| Crystal | Symmetry | Case | Functional | Remark | Result |
|---|---|---|---|---|---|
| C in place of one Ti atom in the top plane of the Ti(0001) surface | - | C relaxes off the site | rev-vdW-DF2 | magnetic, but relaxed without spin | C z-coordinate relative to the top atoms of the clean slab (positive towards vacuum) -0.85 Å; Δr(C) relative to the lattice site 1.79 Å; nearest-neighbor C–Ti distance 2.04 Å; QTAIM charge of C -1.81 e; maximum host-atom displacement 0.27 Å |
| clean Si₀.₅Ge₀.₅(100)-p(2×2) with buckled dimers | - | surface Ge atom (bonded to Si and 2 Ge, and to Ru of the adsorbate; 0.4 Å below the adsorbate-free surface's top heavy atom) beside intact adsorbed RuCp2, areal coverage of 0.82 per square nanometer | r2SCAN ΔSCF on r2SCAN+rVV10 geometries | its lab check passed, but had no case like this; one random arrangement of the alloy; partly dissociated, with a bond stretched by over 18%; a 3p hole stands in for the 3d one | Ge 3d5/2 binding energy (referenced to the vacuum level of the adsorbate-free surface, calibrated to one measured line) 33.77 eV; binding energy offset of the germanium 3d5/2 photoemission peak from the substrate's own peak -0.15 eV; initial-state Ge 3d5/2 chemical shift referenced to the substrate signal -0.06 eV; final-state relaxation term in BE(Ge 3d5/2) − BE(substrate Ge 3d5/2) -0.09 eV |
| As vacancy in the interfacial region of pseudomorphic In₀.₅Ga₀.₅P on GaAs(001) | - | depth 7.7 Å in GaAs from interface 1, 4 Ga nearest neighbours | TASK | one site in one model; the same calculation in HSE06 missed its lab check | Fermi level position above the GaAs VBM where the stable charge state changes between +1 and -1 0.62 eV |
| TiAl | P4/mmm | Cl trapped at a vacancy of Al, Cl next to 4 Ti and 4 Al | r²SCAN | run without spin, though r2SCAN would give the crystal moments | partial charge on chlorine from Bader analysis -1.03 e; chlorine atomic volume V from Bader partitioning 19.0 Å³ |
| clean anatase TiO₂(101) | - | O atom (bonded to C, and to Ti of the surface) of intact adsorbed CoCp(CO)2, areal coverage of 0.86 per square nanometer | r2SCAN ΔSCF on r2SCAN+rVV10 geometries | not checked against measurements | core-level O 1s binding-energy shift (relative to O bonded to C in gaseous CoCp(CO)2) -0.12 eV; initial-state part of the O 1s shift (relative to O bonded to C in gaseous CoCp(CO)2) 1.08 eV; final-state (screening) part of the O 1s shift (relative to O bonded to C in gaseous CoCp(CO)2) -1.20 eV |
| O_i near the a-HfO₂/a-In₃GaZn₂O₈ interface | - | 5.4 Å inside a-In₃GaZn₂O₈ from interface 2, coordinated by 2 O (q = +2) or by 2 In and 1 Zn (q = -2) | HSE | one site in one model; the glass itself may hold the carrier; its depth differs with its charge; this method missed its lab check; includes rebonding | ΔQ (+2/0) 18.9 amu^½ Å |
| Ni substituting for one Ru atom at a depth of 4.4 Å in Ru(10-11) | - | - | rev-vdW-DF2 | - | Ni z-coordinate relative to the top atoms of the clean slab (positive towards vacuum) -4.38 Å; Δr(Ni) relative to the lattice site 0.01 Å; nearest-neighbor Ni–Ru distance 2.63 Å; QTAIM charge of Ni 0.01 e; maximum host-atom displacement 0.04 Å |
| amorphous indium zinc oxide with an atomic In:Zn ratio of 2:1 | - | O atom (bonded to 3 In and 1 Zn; 2.81 Å from the defect) at interstitial H (charge -1; as a hydroxyl; nearest metals Zn at 2.4 Å, In at 2.5 Å, Zn at 2.8 Å, Zn at 2.8 Å and Zn at 2.9 Å) | r²SCAN | such values missed their lab check; a learned potential made the glass; it may ionize in a larger cell; metals trap two of the electrons, and in HSE06 such forms are almost never as stable as charge +1; includes a lasting rearrangement of the glass; the sign means little, as η is near 1 | C_Q (e²qQ/h) of ¹⁷O 1.78 MHz; asymmetry ηQ of the quadrupole coupling tensor 0.98 |